Simulation summary

wurtzite AlN (P63mc), B on Al's site next to Si on Al's site, charge -1, C1 symmetry by PBEsol at r²SCAN's lattice => d_min(Si–N) at the defect 1.693 Å, average B–N bond length over 3 bonds to the defect B 1.646 Å
silicon (100) surface (2×1) whose dimers each carry one hydrogen atom and one NH₂ group, with all the groups on the same side of the row, surface Si atom (bonded to N and Si, and to 2 O of the adsorbate; 0.9 Å below the adsorbate-free surface's top heavy atom) beside reacted RuO4 (split into ORu (on Si) and 3 × O (on Si)), at a coverage of 0.85/nm² by r²SCAN+rVV10 (remark: other products may be lower) => d_Si-N 1.71 Å, length of the Si–Si bond 2.37 Å, shortest Si–O_ads bond distance 1.63 Å, longest surface–adsorbate Si–O bond 1.65 Å